Calculated properties

rigid-ion Morse (force field) gives cuprite red copper oxide (biaxial ε_∥ = -1.5%, (001) plane) an E_strain of -0.440 meV/atom and a half-trace of the in-plane stress tensor (compression negative) of 0.346 GPa.
PET-OMat-S (machine-learned potential) predicts that cubic caesium auride (CsAu) (Pm-3m) (biaxial ε_∥ = +0.5%, (001) plane) has an E_strain of 0.144 meV/atom and a half-trace of the in-plane stress tensor (compression negative) of 0.109 GPa.
ADP (force field) gives cubic copper (Cu) (Fm-3m) (biaxial ε_∥ = -0.75%, (001) plane) an E_strain of 0.501 meV/atom and a half-trace of the in-plane stress tensor (compression negative) of -0.924 GPa.
PET-MAD-S 1.6 (machine-learned potential) predicts that rock-salt lead monosulfide (biaxial ε_∥ = +2.4%, (001) plane) has an E_strain of 12.90 meV/atom and a half-trace of the in-plane stress tensor (compression negative) of 3.000 GPa.
GGA-PBEsol predicts that ScAlN2 (P3m1) (+2.4% biaxial strain in the (0001) plane, other dimensions held) has an E_strain of 16.47 meV/atom and a half-trace of the in-plane stress tensor (compression negative) of 8.659 GPa.
r²SCAN+rVV10 gives orthorhombic MoTiN2 (Imm2) (biaxial ε_∥ = -2.4%, (001) plane) an E_strain of 31.82 meV/atom and a half-trace of the in-plane stress tensor (compression negative) of -22.23 GPa.
GGA-PBEsol gives rhombohedral TlNaO2 (R-3m) (-3% biaxial (0001) strain at constant perpendicular cell length) an E_strain of 20.63 meV/atom and a half-trace of the in-plane stress tensor (compression negative) of -8.368 GPa.
PBE+D3(BJ) predicts that CdO (Fm-3m) (-0.75% biaxial strain in the (111) plane) has an E_strain of 0.873 meV/atom and a half-trace of the in-plane stress tensor (compression negative) of -1.432 GPa.